Computed values

bare Co(0001), surface Co atom (bonded to H and 9 Co, and to Si of the adsorbate; 0.1 Å above the adsorbate-free surface's top heavy atom) beside reacted SiH(NMe2)3 (split into C6H18N3Si (on Co) and H (on Co)), coverage 1.19 per nm²; r2SCAN on r2SCAN+rVV10 geometries (remark: other products may be lower); Bader charge on Co in the ground state -0.14 e; final-state partial charge on Co from Bader analysis, including the charge of the core hole -0.19 e; ground-state local spin moment of Co 1.43 μ_B; local spin magnetic moment on Co in the core-hole state 0.21 μ_B
clean CoSi₂(111) with the surface stacking sequence Si/Co/Si, surface Co atom (bonded to 7 Si, and to Cl of the adsorbate; 0.5 Å below the adsorbate-free surface's top heavy atom) beside reacted HfCl4 (split into Cl3Hf (on Co and Si) and Cl (on Co and Si)), coverage 0.91 per nm²; r2SCAN on r2SCAN+rVV10 geometries (remark: other products may be lower); Bader charge on Co in the ground state -0.77 e; final-state partial charge on Co from Bader analysis, including the charge of the core hole -0.52 e